r2SCAN ΔSCF on r2SCAN+rVV10 geometries gives a surface Al atom (bonded to 3 N and F; 1.8 Å below the adsorbate-free surface's top heavy atom; Al-N 1.87 to 1.93 Å, Al-F 1.91 Å) beside intact adsorbed Hf(NMe2)4 on AlN(0001) surface with three F atoms per four surface Al atoms (coverage 1.00 per nm²) (remark: its lab check passed, but had no case like this; the slab has an unscreened polarization field; partly dissociated, with a bond stretched by over 18%; the slab's own field lowers the top's lines by roughly 0.55 eV against the substrate's; its calibration, in a metal, may not carry over; a bond of the surface opens) an Al 2p3/2 core-level binding energy (CLBE, from the surface's pre-adsorption vacuum level, aligned to one measured peak) of 80.82 eV.